Formula & Symmetry & Case & Theory & Remark & Result \\
\hline
amorphous In-Ga-Zn oxide (In:Ga:Zn = 5:1:3) & - & O atom (bonded to 3 In and 1 Zn; 3.09 Å from the defect) at an O vacancy (charge 0; the missing O was bonded to 3 In and 1 Zn; nearest metals Zn at 1.7 Å, In at 2.0 Å, In at 2.2 Å, In at 2.8 Å and Zn at 3.0 Å) & HSE06 on r²SCAN geometries & such values missed their lab check; a learned potential made the glass; it may ionize in a larger cell & C_Q(¹⁷O) 2.39 MHz \\
clean GaP(001)-2×4 with mixed dimers & - & reaction Sb(CH3)3(g) → Sb(CH3)2* + CH3* (dissociative adsorption; Sb(CH3)2 goes to the P atom and CH3 to the Ga atom) at the two atoms of one dimer (bare Ga and bare P), 2.36 nm² cell & r²SCAN+rVV10 & - & saddle-point distance R(Sb···P) of the bond formed in the reaction 2.74 Å; saddle-point distance R(C···Ga) of the bond formed in the reaction 2.78 Å; saddle-point distance R(Sb···C) of the bond broken in the reaction 2.41 Å \\
OH-terminated amorphous InGaZnO4 (6.9 OH/nm²) & - & reaction O-H* + Ta(NMe2)5 → O-Ta(NMe2)4* + HNMe2 (first ligand exchange), 1.16 nm² cell & HSE06-D3(BJ)//r²SCAN+rVV10 & r2SCAN+rVV10 missed its lab check on barriers; a barrierless path may exist; crowded by its periodic images; one patch of a glass that a learned potential made; other bonds change too; the saddle may be that of another motion & barrier for the back reaction of the adsorbed products 1.52 eV \\
monoclinic hafnia & - & Tc atom occupying a Hf lattice site, charge -1, spin 1, about C1 symmetry & PBEsol on HSE06 geometries & - & N↑ − N↓ summed over all Hf atoms 0.03 electrons; N↑ − N↓ summed over all O atoms 0.35 electrons; N↑ − N↓ summed over all Tc atoms 1.61 electrons \\
Ir(111) with no preadsorbed species & - & band of the Ir-H stretch of IrH bonded to 9 Ir and Si (one mode per cell) at the reacting site before the step SiH3* → SiH2* + H* (earlier: SiH4 dissociates at its bond to H), 1.0 nm² cell & rev-vdW-DF2 & one H had left the Si atom beforehand, which the equation doesn't show & mean length of the bonds involved in the stretch 1.619 Å \\
Sb2Te3 & R-3m, #166 & tetradymite structure, in shear on (0001) along [1-100], other stresses relaxed & rev-vdW-DF2 & - & true stress in shear at 1.4% strain 0.26 GPa; true stress in shear at 3.5% strain 0.52 GPa; true stress in shear at 4.4% strain 0.59 GPa; true stress in shear at 5.2% strain 0.62 GPa; true stress in shear at 6.1% strain 0.61 GPa; true stress in shear at 7% strain 0.58 GPa \\
an O vacancy near the interface of amorphous Al2O3 on monolayer MoS2 & - & 2.1 Å into the amorphous Al2O3 from interface 1, at a site bonded to 3 Al & TASK & one site in one model; a nearby site is lower; a lower state of another sort isn't counted; includes a wider rearrangement of the stack; not converged with the cell's size; an unsure charge correction; a lower structure may be missing; the same calculation in HSE06 missed its lab check & effective U for charge state +1 -0.75 eV \\
diffusion of the pair of substitutional S and a vacancy on Ru sites along the Σ9 (221)[1-10] symmetric tilt grain boundary in CsCl-type RuAl & - & - & RPBE & not checked against measurements; a path might leave an antisite behind; the defect's lowest form includes an antisite, and might come apart & excess migration barrier over bulk for the easiest direction -0.09 eV; migration barrier in the easiest direction minus the bulk's, plus the segregation energy -1.94 eV \\